DFT results

Calculations on a C atom (bonded to 3 H and O; C-O 1.48 Å) of intact adsorbed SiPh(OMe)3 on dehydrated amorphous SiO2 with strained, exposed Si sites and 1.4 free OH/nm² (θ = 0.69 nm⁻²) with r2SCAN ΔSCF on r2SCAN+rVV10 geometries (remark: its lab check passed, but had no case like this; one small patch, and a learned potential made the glass; the surface is metastable, as it has a lower form; at best metastable, as a reacted form is lower) yield a C 1s binding energy (referenced to the vacuum level of the adsorbate-free surface, calibrated to one measured line) of 292.99 eV.
With HSE06, we obtain for interstitial O near the interface of amorphous ZrO2 on amorphous Al2O3 (5.1 Å into the amorphous Al2O3 from interface 2, bonded to 2 O at charge +2, bonded to 3 Al at charge -2) (remark: one site in one model; the defect moves or rebonds away from this site) a net spin moment of the cell at charge -2 of 0.00 μ_B, a shortest bond distance from the O atom, to a neighbouring Al, charge state -2 of 1.789 Å and an intrinsic atomic orbital charge, O atom, q = -2 of -0.89 e.
With r2SCAN molecular dynamics, we obtain for the O PKA in ZnGaInO4 (Ga/Zn-ordered layered cell with b shortest and c longest, coordinated by 1 Ga and 3 In, 182-atom cell, 0 K, kick direction [1 -0.25 -0.31], 65° off the closest bond direction, missing the O atom 4.5 Å downrange by 0.7 Å, one MD trajectory at 13.1 eV recoil energy) (remark: may be off, as a trajectory didn't conserve energy well) a PKA displacement magnitude Δr(t = 314.15 fs) of 3.72 Å.
Calculations on the aqueous cleavage of the Si-O bond of SiF3-OSi(OH)3 (a cluster model of SiO2) by F⁻ (4 further explicit waters, etchant at 1 mol/L, associative path) with B3LYP-D4/C-PCM (remark: this method missed its lab check) yield an increase in Gibbs energy at 25 °C across the pair of points setting the barrier in ωB97M-V of 42.1 kJ mol⁻¹.
Calculations on an isolated slab with 6 metal-atom layers built from bulk non-polar Pbcn HfO2 in the (010) orientation (indexing cell 4.9 Å × 5.7 Å × 5.2 Å, H2O uptake of 2 per 25 Å² per side) with HSE06 on r2SCAN+rVV10 geometries (remark: not checked against measurements; it may have no barrier to the lower form; sensitive to the arrangement of H; only metastable) yield an absolute electrostatic potential energy difference between the vacuum regions on either side of the slab of 0.03 eV and a change in ionization potential relative to the bare film (from the bulk VBM, averaged over both surfaces) of -1.06 eV.
Calculations on the etch step (*Si)2(*SiH)Si(NH2) + HF(g) + HF(g) → (*Si)2(*SiH)SiF + HF(g) + NH3(g) (HF replacing NH2, with a second HF as the proton's relay) on Si(100)-(2×1), with one NH2 and one H on each dimer, and every NH2 on the same side of the row (1.18 nm² cell) with rev-vdW-DF2//r2SCAN+rVV10 (remark: r2SCAN+rVV10 missed its lab check on barriers; a higher saddle may lie on the way; the saddle covers only a later part of the step) yield an E_act (adsorbed reactants → TS) of 0.48 eV, a transition-state energy relative to the separated reactants of -1.16 eV and an overall barrier height (greatest energy of any state above any preceding one, desorption steps included) of 0.85 eV.
With LAK on r2SCAN geometries, we obtain for a Zn atom (bonded to 4 O; 2.38 Å from the defect) at an O vacancy (charge +2; the missing O was bonded to 2 Ga and 2 Zn; nearest metals Ga at 2.2 Å, Zn at 2.4 Å, Zn at 2.5 Å, Ga at 2.6 Å and Ga at 3.2 Å) in amorphous GaZnO_x (Ga/Zn = 1/1) (remark: such values missed their lab check; a learned potential made the glass) a C_Q(⁶⁷Zn) of -32.4 MHz.
Calculations on the band of the O-H stretch of OH bonded to two Zr (4 modes per cell) on hydroxylated monoclinic ZrO2(001), with 7.5 bridging OH per nm² (1.1 nm² cell) with rev-vdW-DF2 yield an average bond length for the stretching mode of 0.971 Å.
Calculations on cleavage through a sheet of Cu on Mo sites in the (100) plane of Mo (Im-3m) (2.52 Cu per nm² or 1 per 4 primitive cells of the plane, neutral cell, cut between atomic planes 1.58 Å apart) with r2SCAN (remark: r2SCAN probably overstates the clean faces' magnetism) yield a largest magnetic moment on any atom after rigid separation by 2.2 Å of 0.94 μ_B and a largest magnetic moment on any atom after complete rigid separation of 1.12 μ_B.
Calculations on the complex formed by antisite Si on the C sublattice and a substitutional N impurity at the C site in 4H-SiC (No. 186) (4H polytype, charge 0, spin 1/2, on the hexagonal site of C and the quasi-cubic site of C, about Cs symmetry, nucleus: C with 4 Si at 1.87 to 1.91 Å, 3.53 Å from the atom with the most spin, mean of 2 alike) with DD-PBE0 on HSE06 geometries (remark: this charge is never the stable one) yield an isotropic ¹³C hyperfine coupling constant of 20.2 MHz, a dipolar ¹³C hyperfine coupling constant T (A∥ = a_iso + 2T) of 0.22 MHz and a spin density integrated over the atom's Voronoi cell of 0.004 electrons.
With r2SCAN, we obtain for Os at a substitutional site in Ir (No. 225) (remark: not checked against measurements) an E_sol(Os) vs. bulk Os of -0.01 eV.
Calculations on the complex formed by a substitutional La impurity at the Al site and a substitutional Hf impurity at the Al site in α-Al2O3 (charge +2, spin 1/2, about C1 symmetry, nucleus: Al with 6 O at 1.77 to 2.23 Å, 2.23 Å from the atom with the most spin) with HSE06 (remark: the isotropic part lacks core polarization) yield a ²⁷Al principal hyperfine constant A_ii (smallest in magnitude) of -19.2 MHz, a ²⁷Al principal hyperfine constant A_ii (middle in magnitude) of -20.0 MHz and a largest-magnitude principal value of the ²⁷Al hyperfine tensor of -20.6 MHz.
Calculations on the reaction Al(CH3CH(CH2)CH3)(dmap)* → Al(dmap)* + CH3CH(CH2)CH3* on Al/Cu-terminated θ-CuAl2(101) (dmap: 1-dimethylamino-2-propoxide) with harmonic transition-state theory on RPBE//rev-vdW-DF2 yield a decadic logarithm of the forward rate coefficient in s⁻¹ at 200 °C of 2.6, a decadic logarithm of the forward rate coefficient in s⁻¹ at 300 °C of 4.4, a decadic logarithm of the forward rate coefficient in s⁻¹ at 400 °C of 5.7 and a log10 of the reverse reaction rate per site in s⁻¹ at unit coverages and 300 °C of 3.6.
Calculations on a substitutional C impurity at the N site in 2H-AlN (charge state +4, Cs symmetry) with r2SCAN yield a d(C–N) at the defect of 1.295 Å and a net μ_spin of 1 μ_B.
Calculations on a Zn atom (bonded to 5 O; 2.55 Å from the defect) at interstitial H (charge -1; as a hydroxyl; nearest metals Zn at 2.4 Å, Ga at 2.4 Å, Ga at 2.4 Å, Zn at 2.5 Å and Ga at 2.6 Å) in amorphous Ga-Zn oxide (Ga:Zn = 2:1) with HSE06 on r2SCAN geometries (remark: such values missed their lab check; a learned potential made the glass; metals trap two of the electrons; includes a lasting rearrangement of the glass) yield a C_Q(⁶⁷Zn) of 10.6 MHz.
With r2SCAN+rVV10, we obtain for a single Sn adatom on Au(100) a nearest Au neighbor distance at the minimum-energy binding site of 2.72 Å, a vertical distance above the outermost atom of the clean surface, at the minimum-energy site of 1.69 Å, a Bader charge q in the most favorable site of 0.71 e and an absolute Hirshfeld spin moment of the adatom at its most stable site of 0.00 μ_B.
With r2SCAN, we obtain for the complex formed by a N-site vacancy and a substitutional Cd impurity at the Ga site in wurtzite GaN (No. 186) (charge state 0) (remark: the vacancy's electrons may be shared out unevenly) a Ga Bader charge (mean of 2 atoms, 2.3 Å from defect centre) of 1.30 e, a Bader charge of one Ga atom 2.4 Å from the defect center of 1.33 e, a N Bader charge (mean of 3 atoms, 2.7 Å from defect centre) of -1.58 e, a Bader charge of one N atom 3.1 Å from the defect center of -1.59 e, a Bader charge of one Ga atom 3.1 Å from the defect center of 1.61 e and a N Bader charge (mean of 3 atoms, 3.3 Å from defect centre) of -1.60 e.
Calculations on RuOF4 + HI → RuOF3I + HF (gas-phase protonolysis) with ωB97X-D3(BJ) yield a r(Ru–F) of the reacting bond in the first reactant of 1.83 Å, a MBO(Ru–F) for the reacting bond in the first reactant of 0.83, a Hirshfeld partial charge on the Ru atom of the first reactant of 1.00 e, a d(H–I) of the reacting bond in the second reactant of 1.61 Å and a Mayer bond order of the reacting H-I bond in the second reactant of 0.99.
Calculations on the Mo/o-Hf0.5Zr0.5O2/Mo stack in short circuit ((001)-oriented Pca2_1 film, (110)-oriented metal) (8 cation planes thick, ordered alloy, bcc Mo strained to fit the film, abrupt single-domain model, polarization counted from cubic fluorite, with 1/2 O removed and 1/2 N added for each outermost cation at its top interface, polarized toward the top interface) with LDA on r2SCAN+rVV10 geometries (remark: not checked against measurements) yield an internal electric field along the film normal (positive along the polarization) of -0.6 MV/cm.
With r2SCAN, we obtain for an In atom (bonded to 6 O; 3.23 Å from the defect) at an O vacancy with one H 2.1 Å away (charge -1; as H on metal; the missing O was bonded to 1 Ga and 3 Zn; the metals nearest to the vacant site are Ga at 1.5 Å, Zn at 1.7 Å, Zn at 1.8 Å, Zn at 2.0 Å and Zn at 3.3 Å) in non-crystalline In–Ga–Zn oxide with [In]:[Ga]:[Zn] = 1:1:2 (remark: such values missed their lab check, which had only other elements; a learned potential made the glass; it may ionize in a larger cell; metals trap two of the electrons, and in HSE06 such forms are almost never as stable as charge +1) a quadrupole coupling constant C_Q of ¹¹⁵In of 127 MHz and a η_Q of 0.84.
With HSE06 on r2SCAN geometries, we obtain for an O atom (bonded to 2 In and 1 Ga; 3.37 Å from the defect) at an O vacancy (charge 0; the missing O was bonded to 2 In and 2 Zn; nearest metals Zn at 1.6 Å, Zn at 1.8 Å, In at 1.8 Å, In at 2.5 Å and Zn at 3.7 Å) in amorphous In-Ga-Zn oxide (In:Ga:Zn = 3:1:1) (remark: such values missed their lab check; a learned potential made the glass) a C_Q (e²qQ/h) of ¹⁷O of 4.15 MHz.
Calculations on the first transition state in the aqueous cleavage of the Ti-N bond of Ti(OOH)(OH)2-NHTi(OH)3 (a cluster model of titanium nitride in peroxide) by HCl (3 further explicit waters, etchant at 1 mol/L, its parts already together, a path on which the metal first binds the new group; at this point: Ti-Cl forms) with B3LYP-D4/C-PCM yield an imaginary frequency magnitude of 137 1/cm.
Calculations on MgZnO2 (Pmc21) with Ga on 12.5% of the Mg sites (2.6×10²¹ cm⁻³) (ordered alloy, periodic array of neutral dopants, at the undoped r2SCAN lattice, no spin-orbit coupling) with r2SCAN (remark: the same calculation in HSE06 missed its lab check) yield a calculated dopant-induced band-gap change ΔE_g between host-derived band edges of -0.226 eV.
With r2SCAN, we obtain for an O atom (bonded to 4 Zn; 3.06 Å from the defect) at interstitial H (charge -1; as H on metal; nearest metals Zn at 1.7 Å, Zn at 1.7 Å, Zn at 2.6 Å, In at 2.6 Å and In at 3.3 Å) in amorphous InZnO_x (In/Zn = 1/5) (remark: not checked against measurements; a learned potential made the glass; usually not the lowest form at this charge; without the cell's charged background, about 0.2 eV higher per unit of positive charge; with the core hole its sign may differ) an initial-state O 1s core-level shift (CLS) from the mean O binding energy in the defect-free film of 0.57 eV and an initial-state ΔBE(O 1s) vs. the same atom without the defect of 0.33 eV.
Calculations on the band of the antisymmetric W-F stretch of F bonded to W (one mode per cell) at the reacting site after the step WF5* → WF4* + F* (earlier: WF6 dissociates at its bond to F) on Ru(0001) (clean) (cell area 1.0 nm²) with r2SCAN+rVV10 (remark: such values missed their lab check in r2SCAN+rVV10; the product may have lower forms) yield a wave number (harmonic) of 671 1/cm.
With r2SCAN+rVV10//rev-vdW-DF2, we obtain for the reaction 2 Ni(iPr-dad)2(g) + 3/2 SiHCl3(g) → Ni2Si(s) + 2 iPr-dad(g) + 1/2 SiCl4(g) + 2 CH3CHCH2(g) + 2 CH2CCH2(g) + 4 HCN(g) + 7/2 H2(g) + 5/2 HCl(g) (iPr-dad: 1,4-diisopropyl-1,4-diazabutadiene) (remark: this method missed its lab check, putting depositions too far uphill) a reaction energy from total electronic energies of 14.48 eV, a free energy change of the reaction at 200 °C, 1 bar of each gas of 2.76 eV, a free energy change of the reaction at 300 °C, 1 bar of each gas of 0.66 eV and a free energy change of the reaction at 400 °C, 1 bar of each gas of -1.43 eV.
Calculations on an O atom (bonded to 1 In and 2 Ga at 1.91 to 2.06 Å) in amorphous In-Ga oxide (In:Ga = 1:5) (defect-free, quenched sample 5) with HSE06 on r2SCAN geometries (remark: such values missed their lab check; a learned potential made the glass) yield a C_Q (e²qQ/h) of ¹⁷O of 5.15 MHz.
Calculations on the reaction Ti(OiPr)4 → Ti(OiPr)3* + OiPr* (dissociative adsorption) on bare TiN film surface, (100) orientation (1.16 nm² surface cell) with r2SCAN+rVV10 (remark: not checked against measurements; a structure isn't fully relaxed) yield a reaction energy with the separated reactants as the zero of energy, to the product of -3.35 eV.
With rev-vdW-DF2//r2SCAN+rVV10, we obtain for the reaction N-H* + SnMe4 → N-SnMe3* + CH4 (first ligand exchange) on β-Si3N4(0001) (NH2: 6.0/nm², NH: 6.0/nm²) (1.50 nm² supercell) (remark: r2SCAN+rVV10 missed its lab check on barriers) an E_act (adsorbed reactants → TS) of 1.84 eV, a transition-state energy relative to the separated reactants of 1.41 eV, a reverse barrier from the adsorbed products of 2.17 eV and an overall kinetic barrier (largest E_later − E_earlier over all pairs of states, counting desorption) of 1.84 eV.
Calculations on a substitutional Mn impurity at the Ti site in rutile TiO2 (charge -2, spin 5/2, about D2h symmetry, nucleus: O with 2 Ti at 1.86 to 1.87 Å and 1 Mn at 2.07 Å, 2.07 Å from the atom with the most spin, mean of 2 alike) with HSE06 yield a smallest-magnitude principal value of the ¹⁷O hyperfine tensor of -6.80 MHz, a ¹⁷O A-tensor eigenvalue of intermediate magnitude of -7.08 MHz, a ¹⁷O HFC principal value A_ii (greatest in magnitude) of -7.95 MHz and a core-polarisation term of the isotropic ¹⁷O HFCC of -0.39 MHz.
With r2SCAN+rVV10, we obtain for the etch step *Y + *OH + HF(g) → *Y-F + H2O(g) (HF turning OH into H2O; once the site has reacted with 1 HF) on bare (111) surface of cubic bixbyite Y2O3 (1.94 nm² surface cell) a ΔZPE‡ (relative to the adsorbed state) of 0.00 eV, a ZPE correction to E_TS (referenced to the separated reactants) of 0.06 eV, a zero-point contribution to the adsorption energy of the reactant of 0.06 eV and a ΔZPE of reaction (isolated reactants to isolated products) of 0.02 eV.
Calculations on F + Hf(CH3O)4 → HF + Hf(CH3O)3(HCHO) (abstraction, gas phase) with PW6B95-D3(BJ)//ωB97X-D3(BJ) (remark: the same calculation in ωB97M-V missed its lab check on transition metals' reaction enthalpies) yield an enthalpy of reaction at 298 K of -170.9 kJ mol⁻¹.